Computed values

HSE06 on r²SCAN geometries gives a Zn atom (bonded to 3 O; to 4 O without the defect; 2.52 Å from the defect) at an O vacancy holding one H (charge -1; as H on metal; the missing O was bonded to 1 In, 1 Ga and 2 Zn; nearest metals Ga at 1.9 Å, Zn at 2.4 Å, Zn at 2.5 Å, In at 2.9 Å and Ga at 3.4 Å) in InGaZnO4 (amorphous, quench rate = 270 K/ps) (remark: such values missed their lab check; a learned potential made the glass; it may ionize in a larger cell; metals trap two of the electrons, and in HSE06 such forms are almost never as stable as charge +1) a C_Q (e²qQ/h) of ⁶⁷Zn of 50.3 MHz.